We ran HSE06 on Al2IrO6 (space group P42/mnm, no. 136) and found that its maximum absolute local magnetic moment on Ir (atomic-sphere integration) is 0.38 μB and its maximum absolute local magnetic moment on O (atomic-sphere integration) is 0.12 μB.